{"compound": "Mo1 Rh2 Ti3", "space_group": "P4/mmm", "method": "HSE12s", "DOS near EF (about ±0.2 eV) [states/eV per atom]": 0.473}
{"compound": "magnesia", "space_group": "P63mc", "system": "(10-10) surface, 11.3 Å film", "method": "revTPSS", "remark": "doubtful: it includes the strain energy of another functional's geometry", "surface energy [J/m2]": 1.6, "experimental value": "MgO (Fm-3m): mean surface energy 1 J/m² (298 K, in vacuum)"}
{"compound": "Cu1 In2 Sb2", "space_group": "P21/c", "system": "(001) surface, 5.6 Å film", "method": "rev-vdW-DF2", "remark": "doubtful: it includes the strain energy of another functional's geometry", "surface energy [J/m2]": 0.5}
{"compound": "N4 Ti1 V1 Zr2", "space_group": "R3m", "system": "(11-20) surface, 6.2 Å film", "method": "r2SCAN meta-GGA", "mean nearest-neighbour (NN) spacing [Å]": 2.025, "film thickness (nucleus to nucleus) [Å]": 4.862, "minimum atomic pair distance r_min [Å]": 1.863}
{"compound": "UAsTe", "space_group": "P4/nmm", "system": "(100) surface, 6.1 Å film", "method": "PBEsol+SOC", "surface energy [J/m2]": 1.1}
{"compound": "Co2Ge", "space_group": "Pnma", "system": "(100) surface, 4.9 Å film", "method": "HSE06 hybrid DFT", "DOS near EF (about ±0.2 eV) [states/eV per atom]": 0.163, "max. atomic spin moment ms [Bohr magnetons]": 2.122}
{"compound": "Bi2 Pd4 Sb2 Sr3", "space_group": "P-3m1", "system": "neutral vacant Pd site (8-fold site), 44-atom cell", "method": "rev-vdW-DF2", "DOS near EF (about ±0.4 eV) [states/eV per atom]": 0.411}
{"compound": "Pd5BiSe2", "space_group": "I4/mmm", "system": "sheet, 3 layers", "method": "r2SCAN-L", "computed VBM–CBM gap [eV]": 0.0}